{"compound": "hydroxylated α-Al2O3(0001), with 15.3 bridging OH per nm²", "system": "surface Al atom (bonded to 5 O; 1.4 Å below the adsorbate-free surface's top heavy atom; one of 2 alike) beside reacted MoCl5 (turned into Cl5HMoO (with OH from the slab, with no bond to the surface)), coverage 0.73 per nm²", "method": "PBEsol ΔSCF on r2SCAN+rVV10 geometries", "remark": "its lab check passed, but had no case like this; its calibration, in a metal, may not carry over; other products may be lower", "Al 2p3/2 core-level binding energy (CLBE, from the surface's pre-adsorption vacuum level, aligned to one measured peak) [eV]": 77.70}